Calculated properties

Sc2AlNbO7 in Cm, #8, neutral oxygen-site vacancy (V_O) (site 4 of 5), 33 atoms per supercell, pure elements as reference by r²SCAN -> ΔEf 6.3 eV
NbAu2Ag in Cm, #8, neutral interstitial gold (Au_i), 36 atoms per supercell, pure elements as reference by GGA-PBEsol -> ΔEf 4.2 eV
SrCa3Zn2 in P4mm, #99, neutral strontium-site vacancy (V_Sr), 24 atoms per supercell, pure elements as reference by r²SCAN -> ΔEf 1.5 eV
HfNi9Si2 in P4/mmm, #123, neutral silicon-site vacancy (V_Si), 48 atoms per supercell, pure elements as reference by GGA-PBEsol -> ΔEf 3.8 eV
LaYInGa in P4mm, neutral La-on-Y antisite, 32-atom cell, from the pure elements by DFT-LDA (remark: doubtful: it includes the strain energy of another functional's geometry) -> ΔEf 0.1 eV
MgAg2Cu in I-4m2, #119, neutral magnesium-site vacancy (V_Mg), 36 atoms per supercell, pure elements as reference by OFR2 (remark: doubtful: it includes the strain energy of another functional's geometry) -> ΔEf 1.6 eV
Cd2Sn3ZnO6 in Cm, #8, neutral cadmium-on-tin antisite (Cd_Sn) (site 3 of 3), 24 atoms per supercell, pure elements as reference by MACE-MPA-0+D3(BJ) (machine-learned potential) -> ΔEf 1.8 eV
Cd5Hg3S4Se4 in R3m, #160, neutral interstitial selenium (Se_i), 48 atoms per supercell, pure elements as reference by DFT-LDA (remark: doubtful: it includes the strain energy of another functional's geometry) -> ΔEf 1.3 eV